{"formula": "hexagonal Ca2Pt6Si3", "sg": "P-62m", "xc": "DFT-r2SCAN", "calculated band gap Eg [eV]": 0.0}